Simulation summary

Crystal, Space group, Case, Method, Remark, Ideal tensile strength (first peak of the true stress) [GPa], Engineering tensile strain at the peak stress [%], Change in the ideal tensile strength from the pure host's [%]
Ru, "P63/mmc, No. 194", "periodically ordered alloy containing 1 Mo_Ru per 16 Ru lattice sites, Ru15Mo (P-6m2), uncharged cell, stretched in the [0001] direction with all other strains free to relax", DFT (PBEsol), not checked against measurements; earlier instabilities weren't tested; the pure host has one before its peak, 45.9, 11.2, -3.6
Ge, "Fd-3m, No. 227", "periodically ordered alloy containing 1 Zn_Ge per 16 Ge lattice sites, Ge15Zn (F-43m), uncharged cell, stretched in the [111] direction with all other strains free to relax", r2SCAN meta-GGA, not checked against measurements; earlier instabilities weren't tested, 14.0, 20, -4.0